Computed values

Task: estimate the r²SCAN result for an O atom (bonded to 1 In and 2 Ga; to 2 In and 2 Ga without the defect; 2.84 Å from the defect) at an O vacancy (charge +2; the missing O was bonded to 1 In and 2 Ga; nearest metals Ga at 2.1 Å, In at 2.2 Å, Ga at 2.6 Å, Ga at 2.8 Å and In at 3.6 Å) in amorphous InGaO_x (In/Ga = 2/1) (remark: such values missed their lab check; a learned potential made the glass; includes a lasting rearrangement of the glass).
Answer: ¹⁷O quadrupole coupling C_Q (eQV_zz/h) 5.01 MHz and quadrupole asymmetry parameter η 0.46

Q: What does r²SCAN give for an O atom (bonded to 3 In and 1 Zn; 3.28 Å from the defect) at an O vacancy holding one H (charge +1; as H on metal; the missing O was bonded to 3 In and 1 Zn; nearest metals In at 2.3 Å, In at 2.4 Å, In at 2.4 Å, Zn at 2.7 Å and In at 2.9 Å) in amorphous InZnO_x (In/Zn = 2/1) (remark: such values missed their lab check; a learned potential made the glass; the structure isn't a minimum in HSE06; includes a lasting rearrangement of the glass)?
A: The ¹⁷O quadrupole coupling C_Q (eQV_zz/h) is 2.26 MHz and the quadrupole asymmetry parameter η is 0.85.

Task: estimate the r²SCAN result for an O atom (bonded to 1 In and 2 Ga; 2.82 Å from the defect) at an O vacancy (charge 0; the missing O was bonded to 1 In and 2 Ga; nearest metals Ga at 1.5 Å, In at 1.6 Å, Ga at 2.6 Å, Ga at 3.3 Å and In at 3.4 Å) in amorphous InGaO_x (In/Ga = 1/1) (remark: such values missed their lab check; a learned potential made the glass).
Answer: ¹⁷O quadrupole coupling C_Q (eQV_zz/h) 5.61 MHz and quadrupole asymmetry parameter η 0.34

Task: estimate the r²SCAN result for an O atom (bonded to 1 In and 3 Zn; 2.80 Å from the defect) at interstitial H (charge -1; as H on metal; nearest metals Zn at 1.8 Å, In at 2.0 Å, In at 3.3 Å, In at 3.3 Å and In at 3.4 Å) in amorphous InZnO_x (In/Zn = 5/1) (remark: such values missed their lab check; a learned potential made the glass; usually not the lowest form at this charge).
Answer: ¹⁷O quadrupole coupling C_Q (eQV_zz/h) -1.38 MHz and quadrupole asymmetry parameter η 0.68

Q: What does LAK on r2SCAN geometries give for an O atom (bonded to 1 In and 3 Zn; 3.31 Å from the defect) at an O vacancy holding one H (charge +1; as H on metal; the missing O was bonded to 4 Zn; nearest metals Zn at 1.8 Å, Zn at 1.8 Å, Zn at 2.0 Å, Zn at 2.4 Å and Zn at 3.1 Å) in amorphous InZnO_x (In/Zn = 1/2) (remark: such values missed their lab check; a learned potential made the glass)?
A: The ¹⁷O quadrupole coupling C_Q (eQV_zz/h) is -1.10 MHz.

Task: estimate the HSE06 on r2SCAN geometries result for an O atom (bonded to 1 In and 3 Zn; 2.93 Å from the defect) at an O vacancy holding one H (charge +1; as H on metal; the missing O was bonded to 1 In and 2 Zn; nearest metals Zn at 1.7 Å, Zn at 1.9 Å, In at 2.2 Å, Zn at 3.3 Å and Zn at 3.5 Å) in amorphous InZnO_x (In/Zn = 1/1) (remark: such values missed their lab check; a learned potential made the glass).
Answer: ¹⁷O quadrupole coupling C_Q (eQV_zz/h) -2.19 MHz

Task: estimate the r²SCAN result for an O atom (bonded to 4 In; 3.89 Å from the defect) at an O vacancy (charge +2; the missing O was bonded to 4 In; nearest metals In at 2.2 Å, In at 2.4 Å, In at 2.5 Å, In at 2.8 Å and Zn at 3.3 Å) in a-InGaZnO (In:Ga:Zn = 3:1:1) (remark: such values missed their lab check; a learned potential made the glass; includes a lasting rearrangement of the glass).
Answer: ¹⁷O quadrupole coupling C_Q (eQV_zz/h) -2.67 MHz and quadrupole asymmetry parameter η 0.78

Task: estimate the r²SCAN result for an O atom (bonded to 2 In and 2 Zn; 2.66 Å from the defect) at an O vacancy with one H 2.1 Å away (charge -1; as H on metal; the missing O was bonded to 1 Ga and 3 Zn; the metals nearest to the vacant site are Ga at 1.5 Å, Zn at 1.7 Å, Zn at 1.8 Å, Zn at 2.0 Å and Zn at 3.3 Å) in a-InGaZnO (In:Ga:Zn = 1:1:2) (remark: such values missed their lab check; a learned potential made the glass; it may ionize in a larger cell; metals trap two of the electrons, and in HSE06 such forms are almost never as stable as charge +1).
Answer: ¹⁷O quadrupole coupling C_Q (eQV_zz/h) 1.65 MHz and quadrupole asymmetry parameter η 0.45

Q: What does HSE06 on r2SCAN geometries give for an O atom (bonded to 4 In; 2.92 Å from the defect) at interstitial H (charge -1; as H on metal; nearest metals In at 1.8 Å, In at 2.0 Å, In at 3.1 Å, In at 3.2 Å and In at 3.2 Å) in amorphous In2O3 (remark: such values missed their lab check; a learned potential made the glass; usually not the lowest form at this charge)?
A: The ¹⁷O quadrupole coupling C_Q (eQV_zz/h) is 1.96 MHz.

Q: What does r²SCAN give for an O atom (bonded to 3 In and 1 Zn; 2.37 Å from the defect) at an O vacancy holding one H (charge -1; as H on metal; the missing O was bonded to 2 In, 1 Ga and 1 Zn; nearest metals Zn at 1.8 Å, Ga at 2.0 Å, In at 2.2 Å, In at 2.6 Å and In at 3.3 Å) in a-InGaZnO (In:Ga:Zn = 3:2:1) (remark: such values missed their lab check; a learned potential made the glass; it may ionize in a larger cell; metals trap two of the electrons, and in HSE06 such forms are almost never as stable as charge +1; includes a lasting rearrangement of the glass)?
A: The ¹⁷O quadrupole coupling C_Q (eQV_zz/h) is -2.45 MHz and the quadrupole asymmetry parameter η is 0.82.

Task: estimate the HSE06 on r2SCAN geometries result for an O atom (bonded to 1 In and 3 Zn; 3.90 Å from the defect) at an O vacancy holding two H (charge +2; as one H on metal and a hydroxyl; the missing O was bonded to 4 Zn; nearest metals Zn at 1.9 Å, Zn at 1.9 Å, Zn at 2.1 Å, Zn at 3.2 Å and Zn at 3.4 Å) in amorphous In-Zn oxide (In:Zn = 1:3) (remark: such values missed their lab check; a learned potential made the glass).
Answer: ¹⁷O quadrupole coupling C_Q (eQV_zz/h) -1.79 MHz

Task: estimate the LAK on r2SCAN geometries result for an O atom (bonded to 2 In and 1 Ga at 1.82 to 2.26 Å) in amorphous InGaO_x (In/Ga = 3/1) (defect-free, melt-quenched sample 6) (remark: such values missed their lab check; a learned potential made the glass).
Answer: ¹⁷O quadrupole coupling C_Q (eQV_zz/h) 4.62 MHz